Computed values

At the AM05 level, tetragonal Sc4Nb4Sn3Ge in I4mm shows a density of electronic states g(E) within roughly 0.4 eV on either side of the Fermi level of 0.803 states/eV per atom.
At the GGA-PBEsol level, Fe3Ni3Sb2As in P-6 (remark: not the ground state) shows a density of electronic states g(E) within roughly 0.4 eV on either side of the Fermi level of 0.867 states/eV per atom, a DOS spin polarization near E_F of -46.12 %, a Hill shear modulus of 29.44 GPa, an E_VRH of 81.42 GPa, a highest zone-center phonon frequency of the computed cell of 306.3 1/cm and a maximum local spin moment of 2.288 Bohr magnetons.
According to r2SCAN meta-GGA, tetragonal Y3Lu3Ru4In2 in I4/mmm has a density of electronic states g(E) within roughly 0.4 eV on either side of the Fermi level of 0.470 states/eV per atom, a highest zone-center phonon frequency of the computed cell of 198.7 1/cm and an alloy formation enthalpy from the P4/mmm parent compounds Y3Ru2In and Lu3Ru2In of 6.378 meV per atom.
According to r2SCAN meta-GGA, monoclinic CaAlSnGe2 in Cm has a density of electronic states g(E) within roughly 0.4 eV on either side of the Fermi level of 0.220 states/eV per atom and a highest zone-center phonon frequency of the computed cell of 257.4 1/cm.
At the GFN1-xTB (tight binding) level, Si3C in P3m1 (at 9 GPa) shows a density of electronic states g(E) within roughly 0.4 eV on either side of the Fermi level of 0.361 states/eV per atom.
According to N12, triclinic Pt10SiGe in P-1 (remark: doubtful: it relaxed to a cell whose proportions differ from the given one's by over 8%) has a density of electronic states g(E) within roughly 0.4 eV on either side of the Fermi level of 0.826 states/eV per atom and an alloy formation enthalpy from the C2/m parent compounds Pt5Ge and Pt5Si of -0.990 meV per atom.
At the HSE06 hybrid DFT level, monoclinic Pb2GeSiSe8 in C2/m shows a density of electronic states g(E) within roughly 0.4 eV on either side of the Fermi level of 0.218 states/eV per atom.
At the HSE06 hybrid DFT level, tetragonal Co2NiZnN in P4/mmm shows a density of electronic states g(E) within roughly 0.4 eV on either side of the Fermi level of 0.149 states/eV per atom, a DOS spin polarization near E_F of -20.70 % and a maximum local spin moment of 1.645 Bohr magnetons.